Computed values

ordered Hf0.75Ti0.25P in #156 by r2SCAN → mean Hf Bader volume 13.1 Å3, mean Ti Bader volume 9.9 Å3, mean P Bader volume 22.4 Å3
Ca2 Cu5 Ni5 in #47 by r2SCAN → mean Ca Bader volume 12.6 Å3, mean Ni Bader volume 14.6 Å3, mean Cu Bader volume 13.7 Å3
As3 Ca3 Ni2 in #63 by r2SCAN → mean Ca Bader volume 13.9 Å3, mean Ni Bader volume 16.5 Å3, mean As Bader volume 27.5 Å3
La3Co4Zn2 in C2/m by r2SCAN → mean La Bader volume 24.1 Å3, mean Co Bader volume 17.6 Å3, mean Zn Bader volume 18.2 Å3
Ti2CoZn2 in I4/mmm by r2SCAN → mean Ti Bader volume 11.1 Å3, mean Co Bader volume 17.0 Å3, mean Zn Bader volume 16.2 Å3
Co1 Pd6 V2 in #69 by r2SCAN → mean V Bader volume 9.8 Å3, mean Co Bader volume 11.4 Å3, mean Pd Bader volume 16.2 Å3
Bi1 Sn3 Te4 in #166 by r2SCAN+rVV10 → mean Bi Bader volume 28.9 Å3, mean Sn Bader volume 26.2 Å3, mean Te Bader volume 36.7 Å3
Cs3Ce2AcSe6 in C2/m by r2SCAN+rVV10 → mean Cs Bader volume 39.3 Å3, mean Ce Bader volume 21.9 Å3, mean Ac Bader volume 26.2 Å3, mean Se Bader volume 40.7 Å3